With PBEsol ΔSCF on r2SCAN+rVV10 geometries, we obtain for a surface Cl atom (bonded to Si, and to Al of the adsorbate; 0.1 Å below the adsorbate-free surface's top heavy atom) beside intact adsorbed AlCl3 on Cl–Si(100)(2×1) with one Si–Cl bond per dimer atom (0.85 nm⁻² coverage) (remark: its lab check passed, but had no case like this) a BE(Cl 2p3/2) relative to E_vac of the surface prior to adsorption (single-line experimental calibration) of 205.03 eV.

With HSE06 ΔSCF on r2SCAN+rVV10 geometries, we obtain for a Cl atom (in C3H7Cl2Si; bonded to Si, and to Zr of the surface; Cl-Si 2.25 Å, Cl-surface Zr 2.73 Å) of reacted Si(nPr)Cl3 (split into C3H7Cl2Si (on O and Zr) and Cl (on Zr)) on ZrO2(-111) (monoclinic, hydroxylated, bridging OH at 4.5 nm⁻²) (0.75 nm⁻² coverage) (remark: its lab check passed, but had no case like this; other products may be lower) a BE(Cl 2p3/2) relative to E_vac of the surface prior to adsorption (single-line experimental calibration) of 203.90 eV.